- BeO (P63mc), inversion domain boundary of the type IDB* on (10-10), under 2% compressive biaxial strain in the plane, repeated every 30 Å: TASK on r2SCAN geometries (remark: not checked against measurements) computed bandgap of the fault-free crystal 10.195 eV
- Si (Fd-3m), extrinsic SF on (111), image separation of 50 Å: HSE06 on r2SCAN geometries computed bandgap of the fault-free crystal 1.139 eV
- InP (P63mc), (10-10) inversion domain boundary with the Holt structure, after in-plane rigid-body translation from the ideal structure, repeat period 29 Å: TASK on r2SCAN geometries (remark: not checked against measurements) computed bandgap of the fault-free crystal 1.904 eV
- ScN (Fm-3m), coherent twin boundary through the anions on (111), repeated every 28 Å: HSE06 on r2SCAN geometries (remark: not checked against measurements) computed bandgap of the fault-free crystal 0.916 eV
- AlAs (F-43m), (111) nanotwin three interplanar spacings thick, both boundaries taken together, periodic images 59 Å apart: HSE06 on r2SCAN geometries (remark: not checked against measurements) computed bandgap of the fault-free crystal 2.088 eV
- SiC (F-43m), intrinsic SF on (111), compressed by 3% perpendicular to the plane, with the work term for that constant stress included, periodic images 49 Å apart: HSE06 on r2SCAN geometries (remark: not checked against measurements) computed bandgap of the fault-free crystal 1.979 eV
- ZnTe (F-43m), coherent twin boundary on (111), a rotation twin, under 2% tensile biaxial strain in the plane, repeated every 35 Å: HSE06 on r2SCAN geometries (remark: not checked against measurements) computed bandgap of the fault-free crystal 1.962 eV
- CdSe (P63mc), extrinsic SF on (0001), image separation of 53 Å: TASK on r2SCAN geometries (remark: not checked against measurements) computed bandgap of the fault-free crystal 2.112 eV
- AlN (P63mc), (0001) I2 intrinsic stacking fault, stretched by 3% perpendicular to the plane, with the work term for that constant stress included, periodic images 51 Å apart: DFT-r2SCAN (remark: not checked against measurements) computed bandgap of the fault-free crystal 4.729 eV
- InN (P63mc), intrinsic I1 fault on the (0001) plane, in-plane biaxial strain of +2% (positive = tensile), periodic array with 48 Å spacing: TASK on r2SCAN geometries (remark: not checked against measurements) computed bandgap of the fault-free crystal 0.500 eV
- GaP (F-43m), coherent twin boundary on (111), a rotation twin, repeated every 34 Å: HSE06 on r2SCAN geometries (remark: not checked against measurements) computed bandgap of the fault-free crystal 2.258 eV
- CdTe (F-43m), coherent twin boundary on (111), a rotation twin, under 3% compressive strain along the plane's normal, counting the work against that constant stress, repeated every 36 Å: TASK on r2SCAN geometries (remark: not checked against measurements) computed bandgap of the fault-free crystal 1.970 eV
- AlP (F-43m), (110) antiphase boundary, after in-plane rigid-body translation from the ideal structure, repeat period 29 Å: TASK on r2SCAN geometries (remark: not checked against measurements) computed bandgap of the fault-free crystal 2.480 eV
- ZnS (P63mc), (0001) I2 intrinsic stacking fault, image separation of 50 Å: HSE06 on r2SCAN geometries computed bandgap of the fault-free crystal 3.443 eV
- GaAs (F-43m), coherent (111) twin boundary, rotational twin, periodic images 36 Å apart: HSE06 on r2SCAN geometries (remark: not checked against measurements) computed bandgap of the fault-free crystal 1.354 eV
- GaSb (F-43m), intrinsic SF on (111), image separation of 50 Å: DFT-r2SCAN (remark: not checked against measurements) computed bandgap of the fault-free crystal 0.420 eV
- BN (F-43m), (110) antiphase boundary, with in-plane displacement from the ideal configuration, normal strain ε⊥ = +3%, including work against constant σ⊥, fault repeat distance 30 Å: TASK on r2SCAN geometries (remark: not checked against measurements) computed bandgap of the fault-free crystal 5.102 eV
- BeTe (F-43m), hexagonal stacking band of 4 layers on (111), both boundaries taken together, periodic images 52 Å apart: HSE06 on r2SCAN geometries (remark: not checked against measurements) computed bandgap of the fault-free crystal 2.690 eV
- Ge (Fd-3m), coherent (111) twin boundary, compressed by 3% perpendicular to the plane, with the work term for that constant stress included, periodic images 35 Å apart: HSE06 on r2SCAN geometries (remark: not checked against measurements) computed bandgap of the fault-free crystal 0.343 eV
- BAs (F-43m), hexagonal stacking band of 4 layers on (111), both boundaries taken together, periodic images 53 Å apart: HSE06 on r2SCAN geometries (remark: not checked against measurements) computed bandgap of the fault-free crystal 1.827 eV
- BeSe (F-43m), intrinsic SF on (111), image separation of 51 Å: HSE06 on r2SCAN geometries computed bandgap of the fault-free crystal 3.487 eV
- InAs (F-43m), intrinsic SF on (111), ε∥ = −2% (biaxial, in-plane, tension positive), repeat distance 50 Å: HSE06 on r2SCAN geometries (remark: not checked against measurements) computed bandgap of the fault-free crystal 0.422 eV
- C (Fd-3m), intrinsic SF on (111), ε∥ = −2% (biaxial, in-plane, tension positive), repeat distance 47 Å: TASK on r2SCAN geometries (remark: not checked against measurements) computed bandgap of the fault-free crystal 4.353 eV
- GaN (F-43m), extrinsic SF on (111), image separation of 49 Å: DFT-r2SCAN (remark: not checked against measurements) computed bandgap of the fault-free crystal 2.183 eV